Computed values

r²SCAN gives FeGa4Al in I4/mcm an average on-site plus induced spin moment μ$_s$ per Fe of 1.67 μB.

r²SCAN+U+rVV10 gives CuPdCl6 in C2/m an average on-site plus induced spin moment μ$_s$ per Cu of 1 μB.

r²SCAN+U gives orthorhombic Li$_2$VBr$_4$ in Cmmm, orthorhombic an average on-site plus induced spin moment μ$_s$ per V of 3 μB.

r²SCAN gives Ba2YCoO5 in P21 an average on-site plus induced spin moment μ$_s$ per Co of 3.83 μB.

r²SCAN predicts that A15 Nb$_3$Au has an average on-site plus induced spin moment μ$_s$ per Nb of 0.23 μB.

r²SCAN gives cubic CuFeCr$_4$Se$_4$S$_4$ in F$\bar{4}$3m, cubic an average on-site plus induced spin moment μ$_s$ per Fe of 4.35 μB and an average on-site plus induced spin moment μ$_s$ per Cr of 2.84 μB.

r²SCAN predicts that tetragonal Sr$_3$CrSbO$_7$ in I4mm, tetragonal has an average on-site plus induced spin moment μ$_s$ per Cr of 2.93 μB.

r²SCAN+U predicts that monoclinic BaNiReO$_6$ in C2, monoclinic has an average on-site plus induced spin moment μ$_s$ per Ni of 1 μB.

r²SCAN gives trigonal CuCrS$_2$ in P3m1, trigonal an average on-site plus induced spin moment μ$_s$ per Cr of 3 μB.

r²SCAN+U predicts that rhombohedral Li$_2$MgNiF$_6$ in R3, rhombohedral has an average on-site plus induced spin moment μ$_s$ per Ni of 2 μB.

r²SCAN+U gives Mn(VO)2(PO4)2·4H2O in I4/m an average on-site plus induced spin moment μ$_s$ per Mn of 5 μB and an average on-site plus induced spin moment μ$_s$ per V of 1 μB.

r²SCAN predicts that orthorhombic BaCu$_2$CrS$_4$ in I222, orthorhombic has an average on-site plus induced spin moment μ$_s$ per Cr of 2 μB.

r²SCAN gives monoclinic CaY$_2$RhO$_6$ in P2$_1$/c, monoclinic an average on-site plus induced spin moment μ$_s$ per Rh of 1 μB.

r²SCAN predicts that GeVO2 in C2/m has an average on-site plus induced spin moment μ$_s$ per V of 1.79 μB.

r²SCAN predicts that the strontium lanthanum ruthenium oxide Sr₂LaRuO₆ in P2₁/c, #14 has an average on-site plus induced spin moment μ$_s$ per Ru of 3 μB.

r²SCAN predicts that trigonal BaIrSbO$_6$ in P312, trigonal has an average on-site plus induced spin moment μ$_s$ per Ir of 2 μB.

r²SCAN predicts that monoclinic AgZr(BO$_3$)$_2$ in C2/c, monoclinic has an average on-site plus induced spin moment μ$_s$ per Ag of 1 μB.

r²SCAN+U predicts that tetragonal Mn$_2$FeF$_6$ in P4$_2$/mnm, tetragonal has an average on-site plus induced spin moment μ$_s$ per Mn of 5 μB and an average on-site plus induced spin moment μ$_s$ per Fe of 4 μB.

r²SCAN predicts that SrAg2RuF8 in P2/m has an average on-site plus induced spin moment μ$_s$ per Ru of 2 μB.

r²SCAN predicts that tetragonal Y$_4$SnSb$_2$ in I$\bar{4}$2d, tetragonal has an average on-site plus induced spin moment μ$_s$ per Y of 0.49 μB.

r²SCAN+U predicts that monoclinic Mg$_2$FeTa$_2$O$_8$ in C2/c, monoclinic has an average on-site plus induced spin moment μ$_s$ per Fe of 4 μB.

r²SCAN+U predicts that rhombohedral CaMnO$_2$ in R$\bar{3}$m, rhombohedral has an average on-site plus induced spin moment μ$_s$ per Mn of 5 μB.

r²SCAN+U predicts that cubic Tl$_4$Mg$_3$MnF$_{12}$ in Im$\bar{3}$m, cubic has an average on-site plus induced spin moment μ$_s$ per Mn of 5 μB.

r²SCAN gives orthorhombic Ba$_2$MnThSe$_5$ in Cmc2$_1$, orthorhombic an average on-site plus induced spin moment μ$_s$ per Mn of 4.94 μB.

r²SCAN+U predicts that monoclinic Lu$_2$NiMnO$_6$ in P2$_1$/c, monoclinic has an average on-site plus induced spin moment μ$_s$ per Ni of 2 μB and an average on-site plus induced spin moment μ$_s$ per Mn of 3 μB.

r²SCAN+U predicts that trigonal CaEu(OH)$_2$Cl$_2$ in P3m1, trigonal has an average on-site plus induced spin moment μ$_s$ per Eu of 6.99 μB.

r²SCAN+U+rVV10 gives CsKCo2Br6 in C2/c an average on-site plus induced spin moment μ$_s$ per Co of 3 μB.

r²SCAN predicts that tetragonal Ti$_2$Fe$_2$Rh$_2$InGa in P$\bar{4}$m2, tetragonal has an average on-site plus induced spin moment μ$_s$ per Fe of 2.12 μB.

r²SCAN+U predicts that Cu3Cr(PO4)4 in Pm has an average on-site plus induced spin moment μ$_s$ per Cr of 2 μB.

r²SCAN gives rhombohedral LiBa$_3$PtO$_6$ in R$\bar{3}$c, rhombohedral an average on-site plus induced spin moment μ$_s$ per Pt of 0.99 μB.

r²SCAN predicts that orthorhombic Ba$_2$BiFeSe$_5$ in Pnma, orthorhombic has an average on-site plus induced spin moment μ$_s$ per Fe of 4.92 μB.

r²SCAN+U+rVV10 gives Cs2CrBr2Cl2 in Cmce an average on-site plus induced spin moment μ$_s$ per Cr of 4 μB.